Formula; System; Method; Remark; Adsorption energy before reaction (negative if bound) [eV]; Reaction energy (from the separated reactants to the separated products) [eV]; Reaction energy (from the separated reactants to the separated products, at the best site found) [eV]; Reaction energy (from the separated reactants to the adsorbed products, before desorption) [eV]; Desorption energy of the gaseous product [eV]
dimerized silicon (100)-(2×1) with one Si–H bond per dimer atom; reaction Si-H* + GaEt3 → Si-Et* + GaHEt2 (ligand's swap with surface hydrogen), 1.18 nm² cell; RPBE//r2SCAN+rVV10; not checked against measurements; 0.40; -0.04; 0.01; 0.68; -0.72